rock-salt AlAs [Fm-3m, cubic] | PET-MAD-S 1.6 (machine-learned potential) | energy difference ΔE with respect to the zincblende phase 351.6 meV/atom